crystal; symmetry; case; theory; remark; result
V_O in a-Ga-Zn-O (Ga:Zn = 1:1); -; mean over sites, Fermi level at the conduction band minimum, against ½O2; HSE06; "a learned potential made the glass; not checked against measurements"; "E^f (q = +2) 4.62 eV; E^f (q = 0) 3.77 eV"
isolated Co atom on suspended defect-free single-layer h-BN, strained 2% biaxially in tension; -; -; rev-vdW-DF2 on r2SCAN+rVV10 geometries; the same calculation in r2SCAN+rVV10 missed its lab check; "maximum binding energy over all sites, relative to the free atom (positive = bound) 0.63 eV; ETS − E_free atom for penetration through the sheet 3.92 eV"
Al3Sc; Pm-3m; germanium diffusion via vacancies, on the Al sublattice, in a pair with one Al vacancy; RPBE on r2SCAN geometries; the same calculation in r2SCAN missed its lab check; diffusion activation energy at constant vacancy concentration 0.81 eV
the gas-phase silylation Si(OCH3)4 + Si2H6 → CH3OSi(OCH3)(SiH3)OCH3 + SiH3OCH3; -; -; PBE0-D3(BJ)//ωB97X-D3(BJ); not checked against measurements; enthalpy change from reactants to products at 298 K 46.4 kJ/mol
clean GaAs(111)A-2×2; -; neutral P atom on As's site, 1.66 nm² cell; rev-vdW-DF2//r2SCAN+rVV10; r2SCAN+rVV10 missed its lab check; "segregation energy from the sixth atomic layer to the second atomic layer (a fourfold site) (negative if favourable) 0.12 eV; segregation energy from the sixth atomic layer to the second atomic layer (a threefold site) (negative if favourable) 0.24 eV; ΔE(6→4), negative when favorable 0.04 eV"
zincblende Si0.5Ge0.5; -; silicon vacancy paired with a boron atom occupying a germanium lattice site (V_Si–B_Ge), an ordered alloy, charge -1, spin 1, about C3v symmetry, nucleus: Si with 4 Ge at 2.40 to 2.41 Å, 6.2 Å from the atom with the most spin, mean of 6 alike; PBEsol on HSE06 geometries; "the ground state is unsure; the isotropic part lacks core polarization"; "²⁹Si isotropic hf coupling (Axx + Ayy + Azz)/3 -5.48 MHz; anisotropic ²⁹Si hyperfine constant b (A∥ = a + 2b) -1.14 MHz"
α-quartz SiO2; P3221; Mg on Si's site next to S on O's site, charge 0, atom: Mg with 4 O at 1.85 to 2.20 Å, part of the defect; HSE06 ΔSCF on r2SCAN geometries; "such values missed their lab check, which had only other elements; the frozen core may make Mg's shifts 10 to 20% too large"; ΔEB(Mg 2p) relative to Mg_Si (q = -2) 4.08 eV
LaCuSn; P63/mmc; cell and coordinates from the r²SCAN meta-GGA; LAK; -; average Fermi velocity 5.38 ×10⁵ m/s
zincblende GaP; F-43m; carbon interstitial (C_i), in the lowest-lying minimum on its diffusion path; HSE06; not checked against measurements; relaxation volume of the defect with charge 0 9.3 Å³
3C-SiC (F-43m) containing 1.5×10²¹ cm⁻³ of substitutional Te_C (3.12% of the C sublattice); -; periodically doped with neutral impurities, r2SCAN cell parameters from before doping, excluding SOC; LAK on r2SCAN geometries; the same calculation in HSE06 missed its lab check; computed change in Eg with doping (host-like valence edge to host-like conduction edge) -0.373 eV
gas-phase reaction MoCl5 + Si(OH)2(OSiH3)2 → Mo(OSi(OH)(OSiH3)2)Cl4 + HCl; -; "second reactant: a molecular model of a geminal silanol; surface modeled: silica"; ωB97M-V//ωB97X-D3(BJ); not checked against measurements; ΔH‡(298 K) relative to separated reactants on the doublet surface -6.2 kJ/mol
reaction Ti(C6H6)* → Ti(cyclo[CCHCHCHCHCH])* + H* on Al-terminated γ-TiAl(110); -; -; RPBE//rev-vdW-DF2; "this method puts whole depositions too far uphill; may include the slab's own magnetism"; energy of reaction with all species adsorbed separately 0.55 eV
Ce-substituted Pca2₁ Hf0.5Zr0.5O2, 6.25% of cation sites; -; ε_biax = -3%, (001) film, one Hf15Zr15Ce2O64 SQS, monodomain, axes: 1 long, 3 along P (P = 0 in fluorite); PBEsol; not checked against measurements; "C44 87 GPa; C55 97 GPa; C66 145 GPa"
gas-phase dissociative electron attachment e⁻ + HfCpCl → HfCp + Cl⁻; -; -; ωB97M-V//ωB97X-D3(BJ); "not checked against measurements; a ground state's spin is unsure; spin-contaminated"; thermochemical threshold at 0 K 1.92 eV
InGaZnO4; P2/m; indium vacancy paired with a tin atom occupying an indium lattice site (V_In–Sn_In), chemically ordered cations, lowest-energy relaxed structure in each charge state; HSEsol; not checked against measurements; "relaxation volume at charge -2, Fermi level at the top of the valence band -1.4 Å³; relaxation volume in charge state -2 with the Fermi level at the conduction band minimum -8.7 Å³; strain derivative of the defect formation energy, dE_f/dε, for biaxial tension in the (001) plane, q = -2, EF at the VBM 21 meV/%; slope of defect formation energy vs. tensile strain, uniaxial stress along [100], charge -2, Fermi level at the valence band edge 12 meV/%"
gas-phase dissociative ionization e⁻ + SiCl2(NMe3) → SiCl2⁺ + NMe3 + 2 e⁻; -; -; ωB97M-V//ωB97X-D3(BJ); not checked against measurements; thermochemical threshold at 0 K 10.78 eV